Computed values

the transition state of the gas-phase ligand exchange RhHCl2 + SiH4 → RhH2Cl + SiH3Cl, singlet path; ωB97X-D3(BJ); Si-Cl distance (forming bond): 2.45 Å; Si-Cl Mayer bond order (forming bond): 0.49
IrCl(CO)3 + SiH2Cl2 → IrH(CO)3 + SiHCl3 TS (ligand exchange, gas phase), step 1 of 2 along the singlet reaction coordinate; ωB97X-D3(BJ); Si-Cl distance (bond that the reaction forms): 3.43 Å; Si-Cl Mayer bond order (bond that the reaction forms): 0.04
gas-phase addition Rh(Me-amd)(CO) + SiH2Cl2 = Rh(Me-amd)(SiH2Cl)Cl(CO), Me-amd: N,N'-dimethylacetamidinate; ωB97X-D3(BJ); Si-Cl distance (broken bond, in the product): 2.65 Å; Si-Cl Mayer bond order (broken bond, in the product): 0.27; Rh-Si distance (new bond in the product): 2.26 Å; Rh-Si Mayer bond order (new bond in the product): 0.95; Rh-Cl distance (new bond in the product): 2.33 Å; Rh-Cl Mayer bond order (new bond in the product): 0.78
gas-phase proton-transfer reaction SiHClI2 + HI → SiHI3 + HCl; ωB97X-D3(BJ); Si-Cl distance (reacting bond in the first reactant): 2.03 Å; Si-Cl Mayer bond order (reacting bond in the first reactant): 1.21; Hirshfeld charge on the Si in the first reactant: 0.25 e; H-I distance (reacting bond in the second reactant): 1.61 Å; H-I Mayer bond order (reacting bond in the second reactant): 0.99
the product complex of the gas-phase ligand exchange SiCl2(CH3)2 + Al(CH3)3 → SiCl(CH3)3 + Al(CH3)2Cl, singlet; ωB97X-D3(BJ); Si-Cl distance (bond that the reaction breaks): 3.83 Å; Si-Cl Mayer bond order (bond that the reaction breaks): 0.02; Al-C distance (bond that the reaction breaks): 3.91 Å; Al-C Mayer bond order (bond that the reaction breaks): 0.00; Si-C distance (bond that the reaction forms): 1.85 Å; Si-C Mayer bond order (bond that the reaction forms): 1.18
transition state for the gas-phase protolysis reaction SiCl2F2 + HF → SiClF3 + HCl, reaction path with spin multiplicity 1; ωB97X-D3(BJ); Si-Cl distance (breaking bond): 2.33 Å; Si-Cl Mayer bond order (breaking bond): 0.70; H-F distance (breaking bond): 1.23 Å; H-F Mayer bond order (breaking bond): 0.34; Si-F distance (forming bond): 1.80 Å; Si-F Mayer bond order (forming bond): 0.73
gas-phase proton-transfer reaction SiH2Cl2 + CH3CH2OH → SiH2ClOCH2CH3 + HCl; ωB97X-D3(BJ); Si-Cl distance (reacting bond in the first reactant): 2.04 Å; Si-Cl Mayer bond order (reacting bond in the first reactant): 1.18; Hirshfeld charge on the Si in the first reactant: 0.35 e; H-O distance (reacting bond in the second reactant): 0.96 Å; H-O Mayer bond order (reacting bond in the second reactant): 0.98